[r²SCAN+rVV10] Cu4Ni2Y (I4/mmm, #139): heat of formation = -0.14 eV/atom
[AM05] NbNi (P4/nmm, #129): heat of formation = -0.15 eV/atom [measured: NbNi (phase not stated): formation enthalpy -45.2 kJ/mol]
[DFT (PBEsol)] BaMgSiSn2 (I-4m2, #119): heat of formation = -0.32 eV/atom
[r²SCAN+D3(BJ)-ATM] VWO5 (P4/n): heat of formation = -2.43 eV/atom